Q: What does r²SCAN+rVV10 give for AlSb(100)/KCl(100)?
A: The work of separation per unit area is 0.356 J m-2, the minimum interfacial distance is 2.43 Å and the dipole-induced potential shift at the interface is 2.12 eV.

Task: estimate the HSE06 + spin-orbit coupling result for the HgxZn1−xTe (x = 0.3125)/MgS1−xSex (x = 0.4375) heterojunction, strained to Zn0.25Cd0.75Se (001).
Answer: conduction band offset of the second layer with respect to the first layer 0.555 eV, valence band offset of the first layer with respect to the second layer 2.04 eV, computed bandgap of the first layer 1.11 eV and computed bandgap of the second layer 3.70 eV

Q: What does an optimally tuned hybrid (PBE-based) give for orthorhombic Cd2Sr2SbAsF2 (space group Pmma)?
A: The tuned short-range exact-exchange mixing parameter is 24.5 % and the spread of the Wannier function used for tuning is 4.32 Å².

Task: estimate the r²SCAN+rVV10 result for cubic ZnS(110)/RbDyO2(10-14).
Answer: work of separation per unit area 0.691 J m-2, minimum interfacial distance 1.95 Å and dipole-induced potential shift at the interface 2.66 eV

Task: estimate the r²SCAN with HSE06 band edges result for the Au–Si(111) interface.
Answer: barrier height ΦBn 0.796 eV and barrier height ΦBp 0.323 eV
Measurements on Au on Si find a Schottky barrier for electrons of 0.78 eV and a Schottky barrier for holes of 0.35 eV (p-type, etched surface).

Q: What does r²SCAN+rVV10 give for a TiN(110) contact to single-layer MoSe2?
A: The work per unit area to rigidly separate the interface is 1.25 J m-2, the monolayer–substrate separation is 2.48 Å, the contact work function is 3.07 eV and the change in vacuum level upon adsorption of the 2D material is 1.17 eV.

Q: What does r²SCAN+rVV10 give for SrCl2(111)/AuI(001)?
A: The work of separation per unit area is 0.178 J m-2, the minimum interfacial distance is 3.66 Å and the dipole-induced potential shift at the interface is 0.233 eV.

Task: estimate the r²SCAN with HSE06 band edges result for the Yb3Ge5–InAs(100) interface (remark: this method failed a lab check: a barrier's change between two contacts on one III–V crystal; this method failed a lab check: a barrier's change between two nitrides or other such compounds on Si or Ge).
Answer: barrier height ΦBn -0.331 eV and barrier height ΦBp 0.580 eV

Task: estimate the r²SCAN+rVV10 result for monoclinic ZrO2(11-1)/InTaO4(11-1).
Answer: work of separation per unit area 2.09 J m-2, minimum interfacial distance 1.97 Å and dipole-induced potential shift at the interface -0.123 eV

Task: estimate the r²SCAN+rVV10 result for MgO(100)/SrZn2As2(0001), lattice match 2.
Answer: work of separation per unit area 0.628 J m-2, minimum interfacial distance 2.18 Å and dipole-induced potential shift at the interface -1.51 eV

Task: estimate the HSE06 + spin-orbit coupling result for the In0.375Al0.625P0.9375Sb0.0625/ZnSe1−xTex (x = 0.625) heterojunction, strained to In0.3125Ga0.6875As (110) (remark: this method failed a lab check: barrier for electrons).
Answer: conduction band offset of the second layer with respect to the first layer 0.259 eV

Q: What does r²SCAN give for the Er–ZnSe(001) interface?
A: The interfacial energy γ is -2.96 J m-2.